At the DFT (r2SCAN) level, K2CO3 (P2_1/c, #14) shows a minimum K–neighbor distance d_min of 2.622 Å.